CaPtIn₂ (Cmcm)
functional: DFT-r2SCAN
ΔHf: -0.8 eV per atom

NaB₆ (Pm3̄m)
functional: DFT-r2SCAN
ΔHf: -0.1 eV per atom